hydroxylated (101) face of α-cristobalite SiO2 with 4.9 OH nm⁻² present as single silanols, band of the O-H stretch of OH bonded to Si (one mode per cell) at the reacting site before the step O-SiMe3* + InMe3 → O-InMe2* + SiMe4 (earlier: SiMe3(NMe2) binds at O-H and loses NMe2 as HNMe2), cell area 1.6 nm² by GGA-PBEsol (remark: such values missed their lab check in r2SCAN+rVV10) -> harmonic vibrational wavenumber ν̃ 3651 cm^-1